First-principles data

| Formula | System | Method | Remark | Standard ΔG at 25 °C [kJ mol⁻¹] |
|---|---|---|---|---|
| aqueous conversion of [Ti(C7H5O2)(OH)3(H2O)2] (distorted octahedral, singlet, ligand bound by 1 carboxyl O) to [Ti(C7H5O2)(OH)3] (trigonal bipyramidal, singlet, ligand bound by 2 carboxyl O) | balanced by liquid water; ligand, in any protonation state: benzoate | ωB97M-V/SMD//B3LYP-D4 with no outer waters | not checked against measurements | -1.2 |
| aqueous conversion of [Cd(C2H8N2)(H2O)4]²⁺ (octahedral, singlet, ligand bound by 2 amine N) to [Cd(C2H8N2)(H2O)3]²⁺ (trigonal bipyramidal, singlet, ligand bound by 2 amine N) | balanced by liquid water; ligand, in any protonation state: ethylenediamine | LC-ωPBE-D3(BJ)/SMD//B3LYP-D4 with no outer waters | not checked against measurements | 3.5 |
| aqueous conversion of [Cu(NO3)(H2O)5]⁺ (octahedral, doublet, ligand bound by 1 O) to [Cu(NO3)(H2O)3]⁺ (square pyramidal, doublet, ligand bound by 2 O) | balanced by liquid water; ligand, in any protonation state: nitrate | r2SCAN-D4/SMD//B3LYP-D4 with no outer waters | not checked against measurements | 6.3 |
| aqueous conversion of [Hf(C4H3O6)(OH)(H2O)3] (capped octahedral, singlet, ligand bound by 1 alcohol O and 2 carboxyl O, protonated at alcohol O) to [Hf(C4H4O6)(OH)2(H2O)2] (pentagonal bipyramidal, singlet, ligand bound by 1 alcohol OH and 2 carboxyl O, protonated at alcohol O and coordinated alcohol O) | balanced by liquid water; ligand, in any protonation state: L-tartrate | ωB97M-V/SMD//B3LYP-D4 with no outer waters | not checked against measurements | 4.5 |
| the aqueous conversion of [Ta(C4H4O6)(OH)3(H2O)] (distorted octahedral, singlet, ligand bound by 1 alcohol O and 1 carboxyl O, protonated at alcohol O and carboxyl O) to [Ta(C4H4O6)(OH)3(H2O)2] (pentagonal bipyramidal, singlet, ligand bound by 1 alcohol O and 1 carboxyl O, protonated at alcohol O and carboxyl O) | balanced by liquid water; ligand, in any protonation state: L-tartrate | ωB97M-V/SMD//B3LYP-D4 with no outer waters | not checked against measurements | 31.5 |
| aqueous conversion of [YF2(OH)(H2O)4] (capped octahedral, singlet) to [YF2(OH)(H2O)3] (octahedral, singlet) | balanced by liquid water | PBE0-D3(BJ)/SMD//B3LYP-D4 with no outer waters | not checked against measurements | -15.9 |
| aqueous conversion of [Co(OH)3(H2O)2]⁻ (trigonal bipyramidal, quartet) to [Co(OH)3(H2O)]⁻ (tetrahedral, quartet) | balanced by liquid water | ωB97M-V/SMD//B3LYP-D4 with 12 explicit outer waters and a learned potential's vibrations | not checked against measurements; unsure by about 10 kJ/mol | 4.0 |
| aqueous conversion of [Co(CH2N5)(OH)(H2O)3] (trigonal bipyramidal, quartet, ligand bound by 1 ring N) to [Co(CH2N5)(OH)(H2O)2] (tetrahedral, quartet, ligand bound by 1 ring N) | balanced by liquid water; ligand, in any protonation state: 5-aminotetrazolate | r2SCAN-D4/SMD//B3LYP-D4 with no outer waters | not checked against measurements | 5.4 |
| aqueous conversion of [WO3(H2SiO4)]²⁻ (distorted trigonal bipyramidal, singlet, ligand bound by 2 O, protonated at O ×2) to [WO3(H3SiO4)(OH)]²⁻ (trigonal bipyramidal, singlet, ligand bound by 1 O, protonated at O ×3) | balanced by liquid water; ligand, in any protonation state: silicate | ωB97M-V/SMD//B3LYP-D4 with no outer waters | not checked against measurements | 3.5 |
| aqueous conversion of [MoF2(OH)3(H2O)]⁻ (distorted octahedral, triplet) to [MoOF2(OH)(H2O)]⁻ (trigonal bipyramidal, singlet) | balanced by liquid water | ωB97M-V/SMD//B3LYP-D4 with no outer waters | not checked against measurements | 31.7 |
| aqueous conversion of [Ti(C5H7O2)(OH)(H2O)3]²⁺ (octahedral, singlet, ligand bound by 2 carbonyl O) to [TiO(C5H8O2)(H2O)3]²⁺ (octahedral, singlet, ligand bound by 2 carbonyl O, protonated at C) | balanced by liquid water; ligand, in any protonation state: acetylacetonate | r2SCAN-D4/SMD//B3LYP-D4 with no outer waters | not checked against measurements | 36.6 |
| aqueous conversion of [MnF(H2O)5]⁺ (octahedral, sextet) to [MnF(H2O)4]⁺ (trigonal bipyramidal, sextet) | balanced by liquid water | r2SCAN-D4/SMD//B3LYP-D4 with no outer waters | not checked against measurements | 10.5 |
| aqueous conversion of [Ba(C6H5O7)(H2O)5]⁻ (distorted dodecahedral, singlet, ligand bound by 1 alcohol OH and 2 carboxyl O, protonated at coordinated alcohol O) to [Ba(C6H5O7)(H2O)7]⁻ (capped square antiprismatic, singlet, ligand bound by 2 carboxyl O, protonated at alcohol O) | balanced by liquid water; ligand, in any protonation state: citrate | LC-ωPBE-D3(BJ)/SMD//B3LYP-D4 with no outer waters | not checked against measurements | 38.6 |
| aqueous conversion of [In(C3H3O4)(H2O)5]²⁺ (octahedral, singlet, ligand bound by 1 carboxyl O, protonated at carboxyl O) to [In(C3H3O4)(H2O)4]²⁺ (octahedral, singlet, ligand bound by 2 carboxyl O, protonated at carboxyl O) | balanced by liquid water; ligand, in any protonation state: malonate | r2SCAN-D4/SMD//B3LYP-D4 with no outer waters | not checked against measurements | 13.6 |
| aqueous conversion of [Sn(H2PO4)(H2O)4]⁺ (roughly square pyramidal, singlet, ligand bound by 1 phosphoryl O, protonated at phosphoryl O ×2) to [Sn(H2PO4)(H2O)3]⁺ (seesaw, singlet, ligand bound by 1 phosphoryl O, protonated at phosphoryl O ×2) | balanced by liquid water; ligand, in any protonation state: phosphate | LC-ωPBE-D3(BJ)/SMD//B3LYP-D4 with no outer waters | not checked against measurements | -10.9 |
| aqueous conversion of [SbF2(OH)(H2O)2] (distorted square pyramidal, singlet) to [SbF2(OH)] (trigonal pyramidal, singlet) | balanced by liquid water | PBE0-D3(BJ)/SMD//B3LYP-D4 with no outer waters | not checked against measurements | -17.9 |
| aqueous conversion of [Sn(NH2OH)(H2O)5]²⁺ (distorted pentagonal pyramidal, singlet, ligand bound by 1 O on N, protonated at amine N) to [Sn(NH2OH)(H2O)3]²⁺ (seesaw, singlet, ligand bound by 1 O on N, protonated at amine N) | balanced by liquid water; ligand, in any protonation state: hydroxylamine | r2SCAN-D4/SMD//B3LYP-D4 with no outer waters | not checked against measurements | -3.4 |
| change from octahedral [GeF2(OH)2(H2O)2] (S = 0) to trigonal bipyramidal [GeF2(OH)2(H2O)] (S = 0) in aqueous medium | balanced by liquid water | ωB97M-V/SMD//B3LYP-D4 with no outer waters | not checked against measurements | -16.9 |
| aqueous conversion of [Pb(NO3)2(H2O)2] (roughly pentagonal pyramidal, singlet, ligand bound by 4 O) to [Pb(NO3)2(H2O)] (square pyramidal, singlet, ligand bound by 4 O) | balanced by liquid water; ligand, in any protonation state: nitrate | LC-ωPBE-D3(BJ)/SMD//B3LYP-D4 with no outer waters | not checked against measurements; a structure keeps a stray imaginary mode | -1.7 |
| the aqueous conversion of [Fe(C4H5NO4)(H2O)3]⁺ (octahedral, sextet, ligand bound by 1 amine N and 2 carboxyl O) to [Fe(C4H6NO4)(OH)(H2O)2]⁺ (octahedral, sextet, ligand bound by 1 amine N and 2 carboxyl O, protonated at carboxyl O) | balanced by liquid water; ligand, in any protonation state: iminodiacetate | PBE0-D3(BJ)/SMD//B3LYP-D4 with no outer waters | not checked against measurements | 22.0 |
| aqueous conversion of [Cd(NH2OH)(H2O)5]²⁺ (octahedral, singlet, ligand bound by 1 amine N, protonated at O on N) to [Cd(NH2OH)(H2O)6]²⁺ (pentagonal bipyramidal, singlet, ligand bound by 1 amine N, protonated at O on N) | balanced by liquid water; ligand, in any protonation state: hydroxylamine | ωB97M-V/SMD//B3LYP-D4 with no outer waters | not checked against measurements | 10.6 |
| aqueous conversion of [Cr(C2H7NO)(H2O)5]³⁺ (octahedral, quartet, ligand bound by 1 alcohol O, protonated at amine N) to [Cr(C2H7NO)(H2O)4]³⁺ (octahedral, quartet, ligand bound by 1 alcohol OH and 1 amine N, protonated at coordinated alcohol O) | balanced by liquid water; ligand, in any protonation state: ethanolamine | PBE0-D3(BJ)/SMD//B3LYP-D4 with no outer waters | not checked against measurements | 1.9 |
| the aqueous conversion of [Co(C2H4NO2)(H2O)4]²⁺ (octahedral, singlet, ligand bound by 1 amine N and 1 carboxyl O) to [Co(C2H4NO2)(H2O)5]²⁺ (octahedral, quintet, ligand bound by 1 carboxyl O) | balanced by liquid water; ligand, in any protonation state: glycinate | ωB97M-V/SMD//B3LYP-D4 with no outer waters | not checked against measurements | 46.3 |
| aqueous conversion of [B(OH)4]⁻ (tetrahedral, singlet) to [BO(OH)2]⁻ (trigonal planar, singlet) | balanced by liquid water | r2SCAN-D4/SMD//B3LYP-D4 with no outer waters | not checked against measurements | 9.7 |